DFT results

When HfZrSiO6 (space group I4mm) (in the unit cell of HfZrTiO6) is calculated with hybrid DFT (HSE06), the computed minimum direct band gap is 2.278 eV.

We ran SOGGA11-X on KNa2P (space group Pmmn) and found that its computed minimum direct band gap is 2.288 eV.

When KAg3CdC6N6 (space group P312) (under biaxial strain of +1.5% in the (0001) plane) is calculated with hybrid DFT (HSE06), the computed minimum direct band gap is 3.575 eV.

When Sr3TeS6 (space group C2/m) is calculated with SCAN0 (remark: doubtful), the computed minimum direct band gap is 1.734 eV.

We ran hybrid DFT (HSE06) on AlS (space group I4/mmm) and found that its computed minimum direct band gap is 2.214 eV.

We ran HSEsol on an atomically thin sheet of Mo2S2SeTe and found that its computed minimum direct band gap is 1.785 eV.

We ran DFT (PBEsol) on InGaAl3Sb5 (space group R3m) (under biaxial strain of -1.5% in the (0001) plane) and found that its computed minimum direct band gap is 0.250 eV.

We ran GW (G₀W₀@HSE06) on GaPbIO6 (space group P312) and found that its computed minimum direct band gap is 4.890 eV.